With RPBE, we obtain for a single Ti adatom on bare cubic TaN(100), distorted (unreacted with the surface) (remark: the same calculation in r2SCAN+rVV10 missed its lab check; a soft, vacancy-free slab, unlike the real crystal) an adsorption energy relative to the isolated gas-phase atom (positive = exothermic) of 3.19 eV.